Calculated properties

crystal & space group & case & functional & remark & result & expt. \\
\hline
Ba2Y2AgAuSe2Te4 & Amm2 & - & r2SCAN & - & ΔH$_{f}$ -1.58 eV per atom & - \\
As1 Lu1 Nb1 O8 Y1 & I$\bar{4}$m2 & - & PBEsol & without LO-TO splitting & highest phonon wavenumber at q = 0 (without LO–TO splitting) 907 cm⁻¹ & - \\
Cu4 Ru1 & I4/mmm & - & r2SCAN & - & e-ph resistivity at 300 K (I ∥ ab) 10.79 μΩ-cm; phonon-induced electrical resistivity in the c direction at 300 K 29.04 μΩ-cm; total EPC strength λ 0.811; average distance an electron travels between collisions at 300 K 8.497 nm & - \\
ZnCdSe2 & Cm & - & PET-MAD-S 1.6 (machine-learned potential) & - & V/N 25.7 A^3/atom & - \\
La1 S3 Sc2 & P$\bar{3}$m1 & - & PET-OMat-S (machine-learned potential) & - & second-order elastic constant C$_{44}$ 70.12 GPa; ν (Hill average) 0.285; longitudinal sound velocity v$_{l}$ (polycrystalline) 5.778 km/s; isotropic aggregate V$_{S}$ 3.166 km/s; Debye temperature derived from elastic moduli 386.3 K & - \\
Ba3 O4 Pt1 & I4/mmm & +0.5% biaxial strain in the (001) plane & HSE06 & - & softest optical mode frequency at q = 0 (negative if unstable) 22.14 cm⁻¹ & - \\
La2 O2 Se1 & I4/mmm & +1% biaxial strain in the (001) plane, other dimensions held & r2SCAN & - & energy relative to the unstrained structure 2.378 meV per atom; direction-averaged in-plane stress σ$_{ip}$ (positive for tension) 1.989 GPa & - \\
Ni2In3 & P-3m1 & -1% biaxial strain in the (11-20) plane & PBEsol & without LO-TO splitting & highest phonon wavenumber at q = 0 (without LO–TO splitting) 224 cm⁻¹ & - \\
Cu1 Ge1 Rh2 & Fm$\bar{3}$m & - & HSE06 & - & V/N 13.0 A^3/atom & - \\
B11 TiAg & P4/nmm & +2.4% uniaxial strain along [110] & r2SCAN & - & a-axis lattice constant 2.913 angstrom; unit-cell parameter c 8.120 angstrom; theoretical density 7.512 g cm⁻³; average nearest-neighbor distance ⟨d$_{NN}$⟩ 2.825 angstrom; d$_{min}$(Ti–first shell) 2.761 angstrom; maximum distance from Ti to its first-shell neighbors 2.959 angstrom & unstrained TiAg (tP4, P4/nmm): a = 4.11 Å \\
Ag1 Cu1 Ti2 & P4mm & - & HSE06 & - & second-order elastic constant C$_{13}$ 110.9 GPa; second-order elastic constant C$_{33}$ 165.1 GPa; second-order elastic constant C$_{44}$ 82.01 GPa; ν (Hill average) 0.303; longitudinal sound velocity v$_{l}$ (polycrystalline) 5.454 km/s; isotropic aggregate V$_{S}$ 2.897 km/s & - \\
Au3 Rb1 Si1 & R3m & +0.5% biaxial strain in the (11-20) plane & LDA & - & energy relative to the unstrained structure 0.266 meV per atom; direction-averaged in-plane stress σ$_{ip}$ (positive for tension) 0.453 GPa & - \\